{"compound": "cobalt dibromide", "space_group": "I-42d", "method": "r2SCAN+U+rVV10", "enthalpy of formation [eV/atom]": -0.63, "lab value": "CoBr2 (C6, P-3m1): formation enthalpy -220.9 kJ/mol (298 K)"}
{"compound": "BaCrRuH7", "space_group": "P42/mmc", "method": "DFT-r2SCAN", "enthalpy of formation [eV/atom]": -0.19}